Simulation summary

Formula	Space group	System	Method	Remark	Result
YScIn2N4	Pmmm	Hf substituting for Y, 1 in 4	DFT (LDA)	-	calculated gap between filled and empty levels 0.000 eV
InGaSeTe	P3m1	-	HSE06@PBE	doubtful: the step to a band edge, which was taken from another method's bands, may not hold here	calculated gap between filled and empty levels 0.000 eV
In4Al2PSb5	P3m1	-	revTPSS	-	calculated gap between filled and empty levels 0.000 eV
InGaPAs	R3m	-	DFT-PBE	-	calculated gap between filled and empty levels 0.000 eV
CuCrS2	R3m	neutral S_Cu center, 28 atoms per supercell	optB88-vdW	-	calculated gap between filled and empty levels 0.000 eV
SiGe	P63mc	neutral Li_i center, 32 atoms per supercell	GFN1-xTB (tight binding)	-	calculated gap between filled and empty levels 0.000 eV
HfSiO4	P-6m2	P_O center (next to 1 Si), 1 out of 24	hybrid DFT (HSE06)	-	calculated gap between filled and empty levels 2.410 eV; net spin moment of the cell 1 μB; largest spin moment on one atom 0.351 μB
trigonal Te	P3121	Sb_Te center, 1 out of 27	DFT (r2SCAN)	-	calculated gap between filled and empty levels 0.000 eV
Ge5Si3	P3m1	P_Si center (site 3 of 3), 1 out of 12	hybrid DFT (HSE06)	doubtful: the step to a band edge, which was taken from another method's bands, may not hold here	calculated gap between filled and empty levels 0.000 eV
WMoSe2Te2	P3m1	neutral V_W center, 24 atoms per supercell	hybrid DFT (HSE06)	-	calculated gap between filled and empty levels 0.142 eV
Pb4SSe3	R-3m	Bi_Se center (site 1 of 2), 1 out of 12	DFT-PBE	-	calculated gap between filled and empty levels 0.000 eV
PdTa2Se5	-	neutral Pd_Se center (next to 3 Ta) in a sheet, 32 atoms per supercell	DFT (r2SCAN)	-	calculated gap between filled and empty levels 0.019 eV
InAs	Imm2	neutral Cu_i center, biaxially strained by +2.25% in the (110) plane, cell of 32 atoms	DFT-PBE	-	calculated gap between filled and empty levels 0.000 eV
ZnMnS2	P3m1	-	DFT-PBEsol	-	calculated gap between filled and empty levels 0.111 eV
Sn3Ge2	Cm	-	hybrid DFT (HSE06)	doubtful: the step to a band edge, which was taken from another method's bands, may not hold here	calculated gap between filled and empty levels 0.000 eV
PbSnSeTe	R3m	-	revPBE	-	calculated gap between filled and empty levels 0.125 eV